When an O vacancy near the interface of SiO2 on 4H-SiC(1-100) (2.0 Å into the amorphous SiO2 from interface 1, at a site bonded to 2 Si) is calculated with r2SCAN (remark: one site in one model; one charge is only metastable; a nearby site is lower; a lower state of another sort isn't counted; the carrier is trapped on other atoms nearby; the same calculation in HSE06 missed its lab check), the 0/-1 trap level above the valence band edge of 4H-SiC is 2.81 eV and the -1/-2 trap level above the valence band edge of 4H-SiC is 3.92 eV.